Computed values

compound & system & functional & d(N–Ga) at the defect [Å] \\
\hline
zincite (OZn) & N-Ga pair (N$_{\mathrm{O}}$–Ga$_{\mathrm{Zn}}$), charge 0, Cs symmetry & PBEsol at r²SCAN's lattice & 1.849 \\